According to PBEsol, monoclinic Ni2PtCoSi4 in Pm, #6 (-2% biaxial strain in the (001) plane) has a DOS within ~0.2 eV of E_F of 0.291 states/eV per atom, an E(ε) − E(0) of 11.08 meV/atom and a mean in-plane stress σ_∥ (positive = tensile) of -7.218 GPa.